Simulation summary

| formula | symmetry | case | functional | remark | result |
|---|---|---|---|---|---|
| FeHf6Ni | I4/mmm | (100) surface plane, slab thickness = 11.2 Å | r²SCAN | - | surface energy 1.8 J m⁻² |
| Ti6NO | P-31c | - | GGA-PBEsol | - | elastic tensor component C33 334.3 GPa; elastic tensor component C44 93.48 GPa; ν (Hill average) 0.257; v_L (polycrystal) 7.626 km s⁻¹; shear sound speed (polycrystalline) 4.359 km s⁻¹; Debye temperature from elastic constants 608.8 K |
| Cd3PbSnTe5 | Cm | - | GGA-PBEsol | - | density of states within about 0.4 eV of the Fermi energy 0.207 states/eV per atom |
| AlCuZr | P-62m | (10-10) surface plane, slab thickness = 22.7 Å | r²SCAN | - | surface energy 2.2 J m⁻² |
| IrNi2Sc4Zn | R-3m | Zn_Ir[0] center, 32-atom supercell, referenced to the pure elements | rMS-RPBEl | doubtful: it includes the strain energy of another functional's geometry | energy of formation 1.6 eV |
| C4NO3Ti8 | R-3m | - | GGA-PBEsol | - | density of states within about 0.4 eV of the Fermi energy 0.373 states/eV per atom; G_VRH 167.6 GPa; E_Hill 412.2 GPa; elastic tensor component C11 477.8 GPa; elastic tensor component C12 142.0 GPa; elastic tensor component C13 149.5 GPa |
| S8Sn2TaTi | P2/m | - | optPBE-vdW | - | density of states within about 0.4 eV of the Fermi energy 0.273 states/eV per atom |
| AlAs3Cd3Ga2Se3 | Cm | - | GGA-PBEsol | - | harmonic mean of the directional hole effective masses 0.101 mₑ; G_VRH 26.66 GPa; E_Hill 69.68 GPa; max. Γ phonon freq. (computed cell) 332.8 1/cm; formation energy referenced to the R3m phases of CdAlAsSe and CdGaAsSe 1.023 meV/atom; ν (Hill average) 0.307 |